TaN (100) [Fm-3m]/MgTe (10-10) [P6_3mc] interface by r2SCAN+rVV10 → smallest cross-interface atomic separation 2.14 Å, potential step due to the interface dipole -1.34 eV